Relaxed structures from a DFT study of interstitial H near the interface of Al2O3 on Ge(001)

They can include metastable forms and reference structures, such as a clean host or a free molecule. Learned potentials proposed many of the starting structures, and made any amorphous part.

A periodic cell (Al52Ge96H5O90, charge +1), relaxed in r2SCAN:
243
Lattice="11.3521 0 0 0 11.3521 0 0.9681 0.4424 29.8057" pbc="T T T"
O 8.522 8.741 0.078
Ge 5.018 10.569 0.415
Ge 2.058 1.954 0.516
Ge 4.396 4.227 0.478
Ge 7.475 1.421 0.679
Ge 10.593 4.877 0.727
Ge 1.075 6.538 0.81
Ge 7.46 7.439 0.828
Ge 9.877 9.705 0.872
Ge 3.355 0.316 1.885
Ge 5.975 2.933 1.912
Ge 0.297 3.034 1.912
Ge 3.079 5.738 1.952
Ge 5.831 8.797 1.97
Ge 8.85 5.852 2.099
Ge 0.24 8.47 2.069
Ge 8.773 0.064 2.182
Ge 1.758 10.121 3.213
Ge 4.469 7.254 3.328
Ge 10.284 1.554 3.381
Ge 7.341 4.407 3.364
Ge 4.636 1.593 3.495
Ge 1.761 4.304 3.46
Ge 7.335 10.001 3.534
Ge 10.189 7.229 3.619
Ge 0.365 0.135 4.769
Ge 8.803 2.975 4.777
Ge 5.937 5.853 4.774
Ge 3.086 8.683 4.757
Ge 5.984 0.129 4.904
Ge 3.163 2.943 4.9
Ge 0.318 5.745 4.866
Ge 8.772 8.647 4.968
Ge 4.562 4.425 6.248
Ge 1.702 7.242 6.233
Ge 4.522 10.051 6.238
Ge 10.257 10.106 6.245
Ge 1.736 1.517 6.283
Ge 7.42 1.563 6.268
Ge 10.219 4.358 6.25
Ge 7.348 7.198 6.299
Ge 8.845 0.156 7.683
Ge 0.284 2.951 7.666
Ge 5.979 2.99 7.661
Ge 3.135 5.832 7.657
Ge 8.808 5.78 7.671
Ge 0.279 8.645 7.661
Ge 5.939 8.652 7.674
Ge 3.144 11.451 7.69
Ge 4.566 1.545 9.09
Ge 10.243 1.561 9.117
Ge 1.71 4.393 9.076
Ge 7.41 4.371 9.093
Ge 4.54 7.236 9.088
Ge 10.213 7.217 9.099
Ge 1.706 10.046 9.077
Ge 7.391 10.071 9.079
Ge 6.014 0.159 10.524
Ge 3.097 2.933 10.498
Ge 8.807 2.959 10.528
Ge 5.989 5.817 10.456
Ge 11.654 5.808 10.525
Ge 3.104 8.631 10.489
Ge 8.789 8.641 10.515
Ge 11.679 11.487 10.486
Ge 4.564 4.386 11.813
Ge 10.258 4.342 11.935
Ge 7.354 7.209 11.939
Ge 4.518 10.073 11.852
Ge 10.232 10.108 11.868
Ge 1.691 1.517 11.989
Ge 7.436 1.557 12.005
Ge 1.71 7.254 11.964
Ge 5.939 3.04 13.302
Ge 3.176 5.755 13.26
Ge 8.826 5.769 13.309
Ge 5.866 8.655 13.286
Ge 11.648 8.776 13.327
Ge 11.555 2.858 13.442
Ge 3.156 11.432 13.37
Ge 8.958 11.51 13.399
Ge 1.803 4.281 14.65
Ge 10.249 7.278 14.644
Ge 7.332 10.11 14.58
Ge 4.656 1.484 14.717
Ge 4.479 7.197 14.748
Ge 7.462 4.313 14.772
Ge 1.68 10.142 14.899
Ge 10.124 1.625 15.13
Ge 11.787 5.863 15.847
Ge 8.54 8.515 15.909
Ge 6.446 0.499 15.989
Ge 6.269 6.049 15.976
Ge 3.096 2.74 16.114
Ge 2.798 8.352 16.159
Ge 7.936 2.471 16.377
Ge 0.568 0.411 16.51
O 7.496 7.239 16.661
O 1.504 7.057 16.839
H 11.029 5.205 17.011
O 1.77 1.82 17.129
O 6.375 3.136 17.371
O 9.039 9.535 17.385
H 9.959 9.906 17.427
H 5.943 11.499 17.378
O 3.604 9.133 17.468
O 3.563 3.511 17.651
O 5.784 5.843 17.708
O 11.446 10.771 17.909
O 8.7 2.309 18.063
O 6.512 9.126 18.213
Al 5.243 4.21 18.394
Al 1.843 3.124 18.584
Al 1.002 6.74 18.601
Al 6.573 7.303 18.572
Al 4.8 9.185 18.695
O 1.683 5.068 18.814
Al 7.048 2.418 18.985
O 11.41 3.034 18.981
Al 8.253 9.33 19.078
O 5.761 1.298 19.222
O 1.264 8.312 19.209
O 10.75 6.19 19.324
O 8.124 7.533 19.394
Al 11.684 9.754 19.403
Al 9.855 2.214 19.544
O 5.049 7.678 19.575
O 6.606 3.965 19.721
O 4.36 4.77 19.818
O 10.025 9.133 19.791
O 4.458 10.402 19.926
Al 11.204 4.561 20.033
O 7.671 10.663 20.069
O 2.491 2.996 20.232
Al 5.995 11.334 20.249
Al 2.708 4.91 20.343
Al 9.786 7.397 20.334
O 8.095 1.89 20.361
O 10.248 0.675 20.539
O 1.347 10.722 20.64
O 9.766 3.731 20.68
Al 5.622 4.42 21.138
O 2.951 6.566 21.082
Al 3.088 10.477 21.083
O 1.056 4.958 21.286
Al 4.517 7.493 21.275
Al 8.519 0.318 21.379
Al 8.411 3.12 21.624
Al 11.602 0.447 21.652
O 5.65 6.123 21.688
O 11.158 7.376 21.707
O 8.77 6.962 21.814
Al 2.715 2.385 21.883
Al 1.39 6.608 21.927
O 3.441 0.645 22.017
O 3.496 8.989 21.994
O 6.266 11.555 22.009
O 4.559 3.3 22.064
O 6.247 8.512 22.1
O 0.953 1.896 22.319
O 7.255 4.211 22.338
Al 7.066 6.971 22.289
O 8.83 1.67 22.585
O 8.494 10.331 22.682
Al 4.897 0.599 23.08
Al 10.032 7.095 23.059
Al 6.756 9.853 23.132
O 11.271 10.874 23.142
O 2.567 3.247 23.498
O 1.703 6.713 23.588
Al 4.288 3.459 23.819
Al 3.836 9.058 23.759
O 5.1 10.364 23.856
O 7.392 6.435 23.953
Al 9.758 10.242 23.984
Al 0.887 2.692 24.06
Al 7.106 4.579 24.105
O 10.379 5.776 24.226
O 9.995 8.446 24.175
O 4.817 1.827 24.324
Al 8.86 1.832 24.305
O 10.289 2.893 24.437
O 4.434 7.583 24.358
O 5.3 4.771 24.522
O 7.365 2.759 24.576
O 2.577 10.008 24.638
Al 1.04 10.906 24.56
Al 12.127 5.918 24.728
O 7.13 9.109 24.843
O 1.311 1.226 25.05
O 9.017 11.56 25
O 0.874 4.235 25.186
Al 9.928 4.4 25.402
Al 4.895 6.34 25.434
Al 7.642 7.456 25.38
O 11.2 10.064 25.576
O 8.149 4.712 25.678
Al 10.716 8.248 25.945
Al 5.165 1.465 26.069
O 12.013 6.97 26.145
O 6.57 11.723 26.187
Al 7.295 3.24 26.339
Al 6.417 9.964 26.287
O 9.045 7.629 26.414
Al 3.236 10.133 26.368
O 3.715 0.565 26.459
O 6.332 6.878 26.469
O 2.764 3.085 26.655
O 3.763 5.87 26.71
Al 8.386 11.67 26.744
Al 2.118 1.431 26.762
O 5.647 2.979 26.827
O 8.507 2.142 26.911
Al 0.91 3.832 26.964
O 2.752 8.494 26.962
O 4.872 9.586 26.957
O 10.449 4.052 27.055
O 1.685 10.959 27.224
Al 2.141 6.821 27.273
O 7.912 9.95 27.332
Al 11.257 10.568 27.441
O 11.932 2.158 27.488
Al 3.47 4.336 27.608
O 9.976 11.737 27.585
O 10.712 8.9 27.657
Al 10.136 2.27 27.77
O 1.779 5.076 27.872
Al 8.982 8.655 27.954
Al 6.393 6.815 28.279
Al 3.88 8.603 28.435
O 6.234 5.176 28.867
O 8.001 7.444 28.901
H 5.543 10.525 28.867
O 2.607 1.352 28.984
O 2.55 7.316 28.974
Al 2.13 11.03 28.995
O 5.25 7.783 29.073
H 10.973 5.047 29.162
O 11.766 10.789 29.306
O 9.607 2.598 29.434
O 3.957 3.762 29.365
O 3.295 9.912 29.454
O 7.318 0.743 29.657

A periodic cell (Al52Ge96H5O90, charge -1), relaxed in r2SCAN:
243
Lattice="11.3521 0 0 0 11.3521 0 0.9681 0.4424 29.8057" pbc="T T T"
O 8.539 8.767 0.087
Ge 5.042 10.595 0.432
Ge 2.081 1.976 0.529
Ge 4.417 4.248 0.492
Ge 7.498 1.443 0.698
Ge 10.616 4.904 0.743
Ge 1.097 6.564 0.824
Ge 7.481 7.465 0.845
Ge 9.896 9.728 0.887
Ge 3.377 0.343 1.899
Ge 5.998 2.958 1.929
Ge 0.321 3.056 1.921
Ge 3.101 5.763 1.966
Ge 5.854 8.823 1.986
Ge 8.871 5.88 2.111
Ge 0.262 8.496 2.085
Ge 8.796 0.089 2.201
Ge 1.78 10.151 3.229
Ge 4.492 7.282 3.344
Ge 10.312 1.582 3.394
Ge 7.364 4.439 3.377
Ge 4.657 1.618 3.511
Ge 1.782 4.328 3.472
Ge 10.21 7.255 3.635
Ge 7.356 10.025 3.552
Ge 0.391 0.165 4.787
Ge 8.832 3.007 4.783
Ge 5.962 5.884 4.791
Ge 3.11 8.714 4.77
Ge 6.004 0.155 4.921
Ge 3.187 2.973 4.917
Ge 0.34 5.772 4.88
Ge 8.796 8.676 4.987
Ge 1.725 7.276 6.238
Ge 1.76 1.549 6.303
Ge 7.449 1.597 6.263
Ge 10.243 4.389 6.271
Ge 4.588 4.457 6.263
Ge 7.368 7.231 6.322
Ge 4.54 10.079 6.263
Ge 10.28 10.139 6.261
Ge 3.165 0.132 7.718
Ge 8.862 0.196 7.686
Ge 0.311 2.983 7.691
Ge 6.014 3.015 7.661
Ge 8.832 5.815 7.694
Ge 3.155 5.87 7.663
Ge 0.306 8.674 7.669
Ge 5.963 8.685 7.704
Ge 4.613 1.579 9.098
Ge 10.252 1.593 9.13
Ge 1.744 4.434 9.092
Ge 7.43 4.395 9.105
Ge 4.551 7.265 9.11
Ge 10.243 7.258 9.116
Ge 1.715 10.077 9.099
Ge 7.419 10.123 9.095
Ge 11.668 0.158 10.504
Ge 3.15 2.971 10.491
Ge 5.997 5.831 10.464
Ge 11.677 5.839 10.541
Ge 3.125 8.676 10.513
Ge 8.819 8.697 10.52
Ge 6.042 0.198 10.558
Ge 8.832 2.997 10.552
Ge 1.718 1.56 11.934
Ge 4.605 4.395 11.864
Ge 7.375 7.248 11.894
Ge 4.54 10.114 11.888
Ge 10.225 10.158 11.936
Ge 7.465 1.6 12.043
Ge 10.282 4.384 11.965
Ge 1.723 7.297 11.979
Ge 3.204 5.807 13.268
Ge 8.821 5.84 13.288
Ge 5.913 8.663 13.272
Ge 11.608 2.861 13.416
Ge 6.034 3.104 13.383
Ge 11.66 8.804 13.37
Ge 3.132 11.498 13.353
Ge 8.974 0.25 13.491
Ge 1.806 4.34 14.628
Ge 7.366 10.105 14.585
Ge 4.642 1.545 14.695
Ge 10.2 7.336 14.663
Ge 7.616 4.367 14.845
Ge 4.514 7.228 14.763
Ge 1.69 10.19 14.929
Ge 10.176 1.76 15.2
Ge 11.723 5.87 15.813
Ge 6.311 6.065 15.969
Ge 8.571 8.6 16.021
H 4.622 10.172 15.983
Ge 5.761 11.208 15.98
Ge 3.107 2.828 16.099
Ge 2.765 8.332 16.172
Ge 7.828 2.385 16.417
Ge 0.579 0.456 16.572
O 7.481 7.271 16.688
O 1.44 7.055 16.819
H 11.008 5.18 16.988
O 1.795 1.925 17.109
H 6.027 0.34 17.397
O 6.339 3.113 17.404
O 9.1 9.518 17.387
O 3.581 3.584 17.648
O 3.45 8.905 17.642
O 5.8 5.853 17.708
O 8.702 2.36 18.111
O 11.757 10.975 18.084
O 6.431 9.158 18.184
Al 5.244 4.242 18.392
Al 6.615 7.353 18.527
Al 1.846 3.152 18.573
Al 0.966 6.747 18.579
Al 4.752 9.12 18.724
O 1.68 5.091 18.822
Al 7.048 2.416 19.009
O 11.417 3.055 19.003
Al 8.368 9.377 18.993
O 5.79 1.254 19.221
O 10.729 6.191 19.34
O 1.226 8.283 19.261
O 8.143 7.592 19.393
Al 11.702 9.77 19.39
Al 9.859 2.226 19.543
O 5.113 7.653 19.628
O 6.607 3.963 19.744
O 4.367 4.784 19.838
O 10.061 9.173 19.85
O 4.443 10.376 19.934
Al 11.197 4.573 20.046
O 7.706 10.641 20.06
O 2.498 3.015 20.234
Al 6.02 11.263 20.214
Al 2.707 4.934 20.338
Al 9.786 7.437 20.331
O 8.08 1.881 20.396
O 10.254 0.697 20.563
O 9.772 3.728 20.711
O 1.355 10.695 20.711
Al 5.62 4.424 21.142
O 2.968 6.572 21.11
Al 3.091 10.469 21.1
O 1.059 4.975 21.296
Al 4.54 7.483 21.299
Al 8.537 11.664 21.361
Al 8.416 3.109 21.638
Al 11.611 0.443 21.658
O 11.16 7.385 21.731
O 5.649 6.104 21.751
O 8.773 6.971 21.825
Al 2.728 2.389 21.875
Al 1.396 6.63 21.924
O 3.447 0.649 22.029
O 3.514 8.989 22.023
O 6.258 11.501 21.997
O 4.581 3.283 22.071
O 6.241 8.497 22.143
O 0.968 1.895 22.334
Al 7.076 6.964 22.301
O 7.277 4.208 22.367
O 8.831 1.657 22.604
O 8.497 10.334 22.693
Al 4.909 0.597 23.07
Al 10.035 7.103 23.064
Al 6.759 9.864 23.125
O 11.267 10.892 23.168
O 2.585 3.249 23.503
O 1.71 6.725 23.593
Al 4.308 3.456 23.817
Al 3.854 9.065 23.775
O 5.113 10.377 23.89
O 7.407 6.437 23.975
Al 9.756 10.248 23.984
Al 0.905 2.694 24.057
Al 7.122 4.58 24.12
O 10.385 5.785 24.244
O 10.003 8.454 24.193
O 4.84 1.826 24.325
Al 8.875 1.829 24.311
O 4.44 7.596 24.403
O 10.302 2.893 24.453
O 5.314 4.767 24.542
O 7.383 2.755 24.604
Al 1.049 10.914 24.567
Al 12.136 5.927 24.729
O 2.589 10.018 24.651
O 7.147 9.12 24.856
O 9.033 11.562 25.023
O 1.325 1.234 25.064
O 0.887 4.242 25.189
Al 9.942 4.403 25.409
Al 4.917 6.34 25.449
Al 7.66 7.47 25.389
O 11.228 10.065 25.6
O 8.165 4.712 25.697
Al 10.732 8.257 25.954
Al 5.185 1.471 26.067
O 12.029 6.977 26.154
O 6.588 11.732 26.206
Al 6.431 9.974 26.291
Al 7.313 3.241 26.357
O 9.06 7.639 26.43
Al 3.251 10.146 26.374
O 3.733 0.578 26.466
O 6.355 6.884 26.484
O 2.778 3.096 26.664
O 3.785 5.878 26.729
Al 2.135 1.44 26.768
O 5.661 2.981 26.84
Al 8.404 11.677 26.763
O 8.519 2.147 26.949
Al 0.926 3.84 26.966
O 2.766 8.506 26.972
O 4.887 9.599 26.97
O 10.465 4.058 27.063
O 1.707 10.973 27.24
Al 2.158 6.832 27.28
O 7.926 9.96 27.347
O 11.951 2.168 27.5
Al 11.28 10.572 27.453
Al 3.483 4.346 27.62
O 9.999 11.742 27.599
O 10.731 8.904 27.673
Al 10.156 2.278 27.785
O 1.792 5.086 27.875
Al 9 8.668 27.967
Al 6.417 6.827 28.291
Al 3.899 8.616 28.439
O 6.266 5.19 28.883
O 8.021 7.461 28.917
H 5.564 10.552 28.886
O 2.63 1.368 28.998
O 2.57 7.326 28.981
Al 2.154 11.047 29.009
O 5.268 7.795 29.077
H 11.002 5.081 29.175
O 11.789 10.801 29.317
O 3.977 3.784 29.369
O 9.639 2.611 29.451
O 3.316 9.923 29.46
O 7.345 0.765 29.669

A periodic cell (Al52Ge96H5O90, charge -1), relaxed in r2SCAN:
243
Lattice="11.3521 0 0 0 11.3521 0 0.9681 0.4424 29.8057" pbc="T T T"
O 8.544 8.752 0.079
Ge 5.039 10.58 0.428
Ge 2.077 1.975 0.531
Ge 4.407 4.235 0.473
Ge 7.511 1.432 0.672
Ge 10.614 4.883 0.731
Ge 1.092 6.548 0.789
Ge 7.479 7.459 0.831
Ge 9.902 9.716 0.863
Ge 3.379 0.335 1.896
Ge 6 2.945 1.908
Ge 0.325 3.053 1.934
Ge 3.098 5.757 1.945
Ge 5.858 8.815 1.989
Ge 8.872 5.868 2.101
Ge 0.268 8.482 2.062
Ge 8.805 0.079 2.183
Ge 1.782 10.133 3.221
Ge 4.492 7.266 3.337
Ge 10.311 1.566 3.395
Ge 7.365 4.42 3.369
Ge 4.668 1.607 3.504
Ge 1.79 4.33 3.472
Ge 7.367 10.02 3.545
Ge 10.22 7.246 3.621
Ge 0.393 0.147 4.785
Ge 8.829 2.99 4.79
Ge 5.963 5.866 4.787
Ge 3.111 8.698 4.772
Ge 6.015 0.146 4.92
Ge 3.194 2.962 4.91
Ge 0.345 5.765 4.881
Ge 8.803 8.662 4.978
Ge 1.766 1.535 6.296
Ge 7.449 1.58 6.288
Ge 4.591 4.441 6.268
Ge 10.247 4.375 6.266
Ge 7.377 7.214 6.313
Ge 1.731 7.258 6.254
Ge 4.55 10.068 6.255
Ge 10.285 10.119 6.265
Ge 3.175 0.12 7.711
Ge 8.875 0.173 7.707
Ge 0.313 2.967 7.686
Ge 6.01 3.007 7.684
Ge 3.166 5.847 7.683
Ge 8.839 5.797 7.693
Ge 0.307 8.657 7.684
Ge 5.968 8.667 7.693
Ge 4.597 1.569 9.121
Ge 10.272 1.58 9.145
Ge 1.739 4.407 9.104
Ge 7.44 4.388 9.118
Ge 10.246 7.229 9.132
Ge 4.573 7.252 9.118
Ge 1.736 10.062 9.094
Ge 7.421 10.085 9.101
Ge 3.127 2.956 10.537
Ge 6.027 5.835 10.491
Ge 3.131 8.65 10.512
Ge 8.817 8.657 10.542
Ge 0.357 11.499 10.508
Ge 6.046 0.178 10.551
Ge 8.837 2.983 10.562
Ge 11.689 5.817 10.565
Ge 4.591 4.421 11.858
Ge 4.545 10.094 11.874
Ge 10.259 10.127 11.893
Ge 1.72 1.522 12.017
Ge 7.469 1.573 12.04
Ge 10.286 4.358 11.986
Ge 7.398 7.22 11.981
Ge 1.742 7.277 11.999
Ge 5.959 3.048 13.336
Ge 3.227 5.814 13.322
Ge 5.904 8.685 13.3
Ge 8.893 5.816 13.38
Ge 11.657 8.779 13.354
Ge 3.177 11.434 13.406
Ge 8.992 11.525 13.437
Ge 11.577 2.843 13.477
Ge 1.823 4.297 14.636
Ge 7.387 10.095 14.598
Ge 4.672 1.494 14.758
Ge 7.483 4.341 14.787
Ge 4.548 7.277 14.818
Ge 10.27 7.351 14.758
Ge 1.679 10.142 14.922
Ge 10.156 1.613 15.213
Ge 11.838 5.874 15.863
Ge 6.476 0.475 15.993
Ge 6.331 6.092 16.008
Ge 3.102 2.78 16.124
Ge 8.576 8.61 16.062
Ge 2.757 8.328 16.198
Ge 7.902 2.49 16.393
Ge 0.611 0.373 16.637
O 7.609 7.189 16.689
O 1.714 6.901 16.821
H 11.069 5.21 17.014
O 1.772 1.905 17.117
O 6.346 3.157 17.362
O 8.967 9.678 17.368
H 5.994 11.503 17.393
O 3.558 3.596 17.633
O 5.783 5.891 17.716
O 3.139 9.067 17.714
O 6.07 9.026 17.79
H 11.439 8.259 17.915
O 8.663 2.33 18.071
O 11.848 10.857 18.122
Al 5.216 4.27 18.381
Al 6.526 7.459 18.506
Al 1.791 3.213 18.576
Al 0.844 6.858 18.593
Al 4.579 9.113 18.662
O 1.586 5.11 18.819
Al 7 2.421 18.981
O 11.363 3.059 18.967
Al 8.568 9.456 19.052
O 5.734 1.274 19.192
O 10.599 6.187 19.323
Al 11.826 9.48 19.333
O 8.063 7.751 19.366
Al 9.837 2.232 19.545
O 5.058 7.718 19.639
O 6.564 3.966 19.715
O 4.308 4.778 19.805
O 1.391 7.964 19.883
O 10.126 9.15 19.867
O 4.403 10.386 19.89
Al 11.166 4.615 20.021
O 7.657 10.644 19.986
O 2.431 3.052 20.233
Al 5.963 11.269 20.167
Al 9.701 7.41 20.346
O 8.043 1.897 20.357
Al 2.649 4.979 20.368
O 10.191 0.693 20.536
O 9.752 3.722 20.697
O 1.347 10.622 20.666
Al 5.561 4.415 21.107
Al 3.071 10.456 21.079
Al 8.464 0.326 21.341
O 0.994 5.122 21.25
O 3.059 6.479 21.266
Al 4.534 7.474 21.317
Al 11.582 0.374 21.577
Al 8.387 3.117 21.617
O 5.649 6.08 21.707
Al 1.348 6.922 21.663
O 10.986 7.441 21.694
Al 2.691 2.364 21.835
O 8.677 6.916 21.804
O 6.236 11.501 21.947
O 3.427 0.64 21.994
O 4.565 3.249 22.039
O 3.495 8.991 22.006
O 6.185 8.471 22.159
O 0.935 1.838 22.278
Al 7.02 6.938 22.317
O 7.25 4.189 22.365
O 8.773 1.655 22.577
O 8.444 10.325 22.653
Al 4.889 0.597 23.032
Al 9.965 7.091 23.042
Al 6.719 9.845 23.114
O 11.228 10.854 23.116
O 2.549 3.227 23.45
O 1.498 6.961 23.424
Al 4.271 3.444 23.778
Al 3.815 9.052 23.752
Al 9.714 10.23 23.934
O 5.086 10.377 23.86
Al 0.865 2.682 23.987
O 7.347 6.421 23.988
Al 7.089 4.555 24.109
O 10.333 5.783 24.209
O 9.903 8.442 24.187
O 4.816 1.819 24.298
Al 8.852 1.821 24.282
O 10.282 2.885 24.414
O 4.393 7.586 24.4
O 5.278 4.747 24.522
Al 1.018 10.892 24.506
O 7.356 2.729 24.601
Al 12.124 5.977 24.57
O 2.571 10.024 24.628
O 7.112 9.111 24.849
O 1.293 1.219 25.002
O 9.015 11.55 24.987
O 0.876 4.282 25.096
Al 9.932 4.413 25.361
Al 4.91 6.329 25.428
Al 7.647 7.466 25.38
O 11.222 10.038 25.563
O 8.147 4.693 25.677
Al 10.716 8.232 25.912
Al 5.174 1.47 26.037
O 12.03 6.96 26.074
O 6.574 11.725 26.192
Al 7.304 3.227 26.347
Al 6.412 9.969 26.283
Al 3.231 10.146 26.346
O 3.717 0.58 26.439
O 9.045 7.61 26.428
O 6.338 6.885 26.479
O 2.769 3.096 26.594
Al 2.11 1.44 26.679
O 3.781 5.873 26.713
Al 8.399 11.665 26.731
O 5.649 2.972 26.833
O 8.508 2.133 26.942
Al 0.918 3.856 26.877
O 2.744 8.507 26.948
O 10.46 4.053 27.011
O 4.865 9.603 26.967
Al 2.138 6.821 27.225
O 1.693 10.982 27.211
O 7.918 9.951 27.33
O 11.952 2.178 27.433
Al 11.274 10.55 27.404
Al 3.465 4.332 27.581
O 10.723 8.886 27.641
O 10.004 11.733 27.553
Al 10.162 2.272 27.739
O 1.776 5.074 27.831
Al 8.992 8.653 27.939
Al 6.394 6.829 28.281
Al 3.874 8.614 28.414
O 6.269 5.191 28.883
O 2.542 7.315 28.946
O 8.001 7.466 28.912
H 5.556 10.529 28.886
O 2.598 1.377 29.017
Al 2.138 11.056 28.976
O 5.237 7.787 29.07
H 11.007 5.035 29.165
O 11.776 10.787 29.287
O 9.654 2.587 29.422
O 3.962 3.779 29.354
O 3.29 9.923 29.439
O 7.344 0.747 29.671
